Computed values

With r2SCAN+D3(BJ)-ATM, we obtain for a neutral vacancy on the Te sublattice in vulcanite CuTe (32-atom cell) an electronic DOS in a window of about ±0.4 eV centered on the Fermi energy of 0.408 states/eV per atom. With r2SCAN, we obtain for Co3Fe3P4 in Pmm2 an electronic DOS in a window of about ±0.4 eV centered on the Fermi energy of 0.559 states/eV per atom, a spin polarization around the Fermi energy of -57.29 % and a maximum spin magnetic moment on a single atom of 2.022 μB. Calculations on W substituting for Ti (next to 6 N) in Ti2CN in R-3m (6.25% W) with PBEsol yield an electronic DOS in a window of about ±0.4 eV centered on the Fermi energy of 0.326 states/eV per atom. Calculations on Ti in Cmmm (under +3% of biaxial strain in the (10-10) plane) with r2SCAN yield an electronic DOS in a window of about ±0.4 eV centered on the Fermi energy of 1.036 states/eV per atom. Calculations on Al2InGaTe3Se in Immm with r2SCAN yield an electronic DOS in a window of about ±0.4 eV centered on the Fermi energy of 0.363 states/eV per atom. Calculations on a Zn atom occupying an Al lattice site in GaAlCO in P3m1 (1 in 9) with AM05 yield an electronic DOS in a window of about ±0.4 eV centered on the Fermi energy of 0.094 states/eV per atom. With WC, we obtain for ordered GaSb0.75P0.25 in P-43m an electronic DOS in a window of about ±0.4 eV centered on the Fermi energy of 0.063 states/eV per atom. With r2SCAN, we obtain for a Sb atom occupying a Ge lattice site (next to 4 Si) in ordered Si0.5Ge0.4Sn0.1 in R3m (8.33% Sb) an electronic DOS in a window of about ±0.4 eV centered on the Fermi energy of 0.165 states/eV per atom. Calculations on a neutral Au vacancy in AuCu3Sn4 in P2/m (32-atom cell) with r2SCAN yield an electronic DOS in a window of about ±0.4 eV centered on the Fermi energy of 0.331 states/eV per atom. With AM05, we obtain for a neutral vacancy on the Ti sublattice in ordered Hf0.5Ti0.5W2 in F-43m (24-atom cell) an electronic DOS in a window of about ±0.4 eV centered on the Fermi energy of 0.743 states/eV per atom. With PBEsol, we obtain for a neutral Zr vacancy in ZrTaC2 in P4/mmm (32-atom cell) an electronic DOS in a window of about ±0.4 eV centered on the Fermi energy of 0.271 states/eV per atom. Calculations on a neutral Cu-on-Al antisite (site 2 of 4) in CuAl7 in C2/m (32-atom cell) with optB88-vdW yield an electronic DOS in a window of about ±0.4 eV centered on the Fermi energy of 0.364 states/eV per atom. Calculations on a Sb atom occupying a Sn lattice site in ordered Si0.5Ge0.25Sn0.25 in P3m1 (1 in 9) with rSCAN yield an electronic DOS in a window of about ±0.4 eV centered on the Fermi energy of 0.127 states/eV per atom. Calculations on a Sn atom occupying an In lattice site in Zr2InC MAX phase in P63/mmc (1 in 8) with PBEsol yield an electronic DOS in a window of about ±0.4 eV centered on the Fermi energy of 0.310 states/eV per atom. With PBEsol, we obtain for Zn4S3O in Pm-3m (remark: doubtful) an electronic DOS in a window of about ±0.4 eV centered on the Fermi energy of 0.096 states/eV per atom. Calculations on ZrTaVSi6 in P2 with r2SCAN yield an electronic DOS in a window of about ±0.4 eV centered on the Fermi energy of 0.279 states/eV per atom and a mixing enthalpy with respect to C222 ZrTa2Si6 and C222 ZrV2Si6 of 7.748 meV atom⁻¹. Calculations on a B atom occupying a Si lattice site (next to 2 Ge and 2 Si) in Si2CGe in Pmm2 (1 in 16) with PBEsol yield an electronic DOS in a window of about ±0.4 eV centered on the Fermi energy of 0.154 states/eV per atom. Calculations on a Nb atom occupying a vanadium lattice site in MoPt2-type VNi2 (under -0.5% of biaxial strain in the (100) plane, 20% Nb) with r2SCAN yield an electronic DOS in a window of about ±0.4 eV centered on the Fermi energy of 0.814 states/eV per atom. Calculations on a neutral Sn vacancy (site 2 of 2) in TaSn4S10 in P-3m1 (45-atom cell) with PBE+rVV10L yield an electronic DOS in a window of about ±0.4 eV centered on the Fermi energy of 0.427 states/eV per atom. Calculations on an In atom occupying an Ag lattice site (next to 9 Ag and 3 Al) in Ag4Al in R-3m (3.57% In) with r2SCAN+D3(BJ) yield an electronic DOS in a window of about ±0.4 eV centered on the Fermi energy of 0.273 states/eV per atom. Calculations on a neutral vacancy on the Mn sublattice in B20 MnSi (32-atom cell) with r2SCAN yield an electronic DOS in a window of about ±0.4 eV centered on the Fermi energy of 0.441 states/eV per atom, a spin polarization around the Fermi energy of -27.47 %, a net spin magnetisation per cell of 29.19 μB and a maximum spin magnetic moment on a single atom of 2.489 μB. Calculations on RuNiSi4 in P4/mmm with LDA yield an electronic DOS in a window of about ±0.4 eV centered on the Fermi energy of 0.352 states/eV per atom. Calculations on an Ag atom occupying an Au lattice site (site 2 of 2) in Au3Cu3Sn2 in Amm2 (16.7% Ag) with PBE yield an electronic DOS in a window of about ±0.4 eV centered on the Fermi energy of 0.278 states/eV per atom. Calculations on Ca2Ni6P5 in I4/mmm with PW91 yield an electronic DOS in a window of about ±0.4 eV centered on the Fermi energy of 0.550 states/eV per atom. With PBEsol, we obtain for a neutral B interstitial defect in HfZrCN in P4/mmm (32-atom cell) an electronic DOS in a window of about ±0.4 eV centered on the Fermi energy of 0.248 states/eV per atom. Calculations on Y4Pt4Sn3Ge in P-43m with PBEsol yield an electronic DOS in a window of about ±0.4 eV centered on the Fermi energy of 0.928 states/eV per atom and a highest zone-center phonon frequency of the computed cell of 188.3 1/cm. Calculations on a neutral vacancy on the Be sublattice (12-fold site) in Be12Ta in C2/m (26-atom cell) with revPBE yield an electronic DOS in a window of about ±0.4 eV centered on the Fermi energy of 0.186 states/eV per atom. With rVV10, we obtain for AuPTeI in Pmc21 an electronic DOS in a window of about ±0.4 eV centered on the Fermi energy of 0.436 states/eV per atom. Calculations on TiSnSe in P3m1 with WC yield an electronic DOS in a window of about ±0.4 eV centered on the Fermi energy of 0.621 states/eV per atom. Calculations on a neutral Ti-on-Hf antisite in Ti2HfCN2 in I4/mmm (30-atom cell) with PBE yield an electronic DOS in a window of about ±0.4 eV centered on the Fermi energy of 0.344 states/eV per atom. With revTPSS, we obtain for neutral interstitial Sc in ScTe in P63/mmc (32-atom cell) an electronic DOS in a window of about ±0.4 eV centered on the Fermi energy of 0.720 states/eV per atom. With r2SCAN, we obtain for a neutral vacancy on the Mn sublattice in MnZn in Pm-3m (32-atom cell) an electronic DOS in a window of about ±0.4 eV centered on the Fermi energy of 0.560 states/eV per atom, a spin polarization around the Fermi energy of -39.12 %, a net spin magnetisation per cell of 51.22 μB and a maximum spin magnetic moment on a single atom of 3.561 μB.